Computed values

At the LAK with a full core hole on r2SCAN geometries level, an O atom (neighbours Ga at 1.82 Å (which has 4 O), Zn at 1.86 Å (3 O), Zn at 1.88 Å (3 O); 3.32 Å from the defect) at an O vacancy (charge 0; the missing O was bonded to 1 In, 1 Ga and 1 Zn; nearest metals In at 1.7 Å, Ga at 1.7 Å, Zn at 2.4 Å, Ga at 3.0 Å and Zn at 3.7 Å) in low-density a-InGaZnO4 (ρ = 4.75 g/cm³) (1 eV broadening, energy scale calibrated to ZnO's measured peak) (remark: not checked against measurements; a learned potential made the glass) shows an O K-edge absorption intensity at the top of peak 1 of 2 (as a cross section) of 1.04 Mb and an O K-edge XANES peak height (absolute cross section, 2nd of 2 peaks) of 0.41 Mb.
At the r2SCAN with a full core hole level, an O atom (neighbours Zn at 1.95 Å (which has 4 O), In at 2.10 Å (5 O), In at 2.17 Å (5 O), Zn at 2.21 Å (5 O)) in amorphous oxide with a metal composition of In:Ga:Zn = 3:1:2 (defect-free, quenched sample 6, 1 eV broadening, energy scale calibrated to ZnO's measured peak) (remark: not checked against measurements; a learned potential made the glass) shows an O K-edge absorption intensity at the top of peak 1 of 3 (as a cross section) of 1.10 Mb, an O K-edge XANES peak height (absolute cross section, 2nd of 3 peaks) of 0.54 Mb and a peak absorption cross section σ_peak at the oxygen K edge (3rd peak out of 3) of 0.47 Mb.
According to r2SCAN with a full core hole, an O atom (neighbours Ga at 1.80 Å (which has 4 O), Ga at 1.85 Å (5 O), Ga at 1.88 Å (5 O)) in a-Ga-Zn-O (cation ratio Ga:Zn = 5:1) (defect-free, quenched sample 4, 1 eV broadening, energy scale calibrated to ZnO's measured peak) (remark: not checked against measurements; a learned potential made the glass) has an O K-edge absorption intensity at the top of peak 1 of 3 (as a cross section) of 0.83 Mb, an O K-edge XANES peak height (absolute cross section, 2nd of 3 peaks) of 0.99 Mb and a peak absorption cross section σ_peak at the oxygen K edge (3rd peak out of 3) of 0.80 Mb.